Within r2SCAN+U, AgBiCoF6 [P-31c] is found to have an Ag-site Vzz of 3.09 ×10²¹ V/m², an EFG asymmetry parameter η at the Ag site of 0.00, a Bi-site Vzz of 20.5 ×10²¹ V/m², an EFG asymmetry parameter η at the Bi site of 0.00, an unsigned quadrupole coupling constant (QCC) of Bi of 209 MHz and a position of the highest-frequency peak in the bismuth NQR spectrum of 34.9 MHz.

Within r2SCAN+rVV10, Na4Pu3HfTe8 [R-3m] is found to have a (ρλ)_max (worst transport axis) of 955 ×10⁻¹⁶ Ω m² and a current spin polarization of 100 %.

Ca4TiN4 [P-1] was studied in DFT (r2SCAN), where its band gap pressure coefficient equals 23.9 meV/GPa, its calculated band gap volume deformation potential equals -2.28 eV, its calculated logarithmic volume derivative of the minimum direct bandgap equals -2.87 eV and its bulk modulus equals 95.4 GPa.

FeIr [Pm-3m] was studied in DFT (r2SCAN), where its ΔHf equals -0.20 eV/atom.

Within r2SCAN+rVV10, HgH2F3 [P2_1/m] is found to have a light transmittance τv of a 10 nm layer of 99 %, a width of the photon-energy range with hyperbolic dispersion of 2.46 eV and an average interband dielectric loss factor ε″ over the 800–2500 nm band of 0.01.

Within DFT (r2SCAN), Ni4ZnAl5 [P4/mmm] is found to have a Ni 3d partial density of states at the Fermi level per eV per Ni atom of 0.34, a Zn 3d partial density of states at the Fermi level per eV per Zn atom of 0.011 and an Al 3p partial density of states at the Fermi level per eV per Al atom of 0.20.

Within DFT (r2SCAN), V2W2Mo5 [P-1] is found to have a V-site Vzz of -0.51 ×10²¹ V/m², an EFG asymmetry parameter η at the V site of 0.08, an unsigned quadrupole coupling constant (QCC) of V of 0.637 MHz, a position of the highest-frequency peak in the vanadium NQR spectrum of 0.136 MHz, a W-site Vzz of -3.40 ×10²¹ V/m² and an EFG asymmetry parameter η at the W site of 0.73.

Within r2SCAN+rVV10, LiTl2SrBr5 [Cmc2_1] is found to have a Li-site Vzz of 0.087 ×10²¹ V/m², an EFG asymmetry parameter η at the Li site of 0.11, an unsigned quadrupole coupling constant (QCC) of Li of 0.084 MHz, a position of the highest-frequency peak in the lithium NQR spectrum of 0.042 MHz, a Sr-site Vzz of 2.35 ×10²¹ V/m² and an EFG asymmetry parameter η at the Sr site of 0.22.

Within DFT (r2SCAN), SrCoIrSi2 [I-4m2] is found to have an elastic constant C11 of 247 GPa, an elastic constant C12 of 83.4 GPa, an elastic constant C13 of 52.8 GPa, an elastic constant C33 of 85.4 GPa, an elastic constant C44 of 87.5 GPa and an elastic constant C66 of 107 GPa.

W2C (ditungsten carbide) [Pnnm] was studied in DFT (r2SCAN), where its reflectivity (450 nm) equals 51 %, its reflectivity (550 nm) equals 54 %, its reflectivity (633 nm) equals 60 % and its reflectivity (650 nm) equals 60 %.

Within DFT (r2SCAN), LiOsWO6 [P4_2nm] is found to have a magnetic moment per atom of 0.00 Bohr magnetons per atom.

Zr3Cu2Ga4 [C2/m] was studied in DFT (r2SCAN), where its mean Bader charge on zirconium atoms equals 1.45 e, its mean Bader charge on copper atoms equals -0.68 e and its mean Bader charge on gallium atoms equals -0.74 e.

Within DFT (r2SCAN), η-AuSn4 [Ccce] is found to have a first-neighbor distance r(Au–Sn) of 2.89 Å.

Within DFT (r2SCAN), CoNi9Rh2 [P4/mmm] is found to have a magnetic moment per atom of 0.92 Bohr magnetons per atom.

Within r2SCAN+rVV10, CuC5NH3I4 [P-1] is found to have a first-neighbor distance r(C–H) of 1.08 Å, a first-neighbor distance r(C–N) of 1.34 Å, a shortest C–C bond length of 1.39 Å, a first-neighbor distance r(Cu–N) of 2.02 Å, a first-neighbor distance r(C–I) of 2.09 Å and a first-neighbor distance r(Cu–I) of 2.58 Å.

Y2FeIrAl4 [Amm2] was studied in DFT (r2SCAN), where its Fe-site Vzz equals -2.52 ×10²¹ V/m² and its EFG asymmetry parameter η at the Fe site equals 0.00.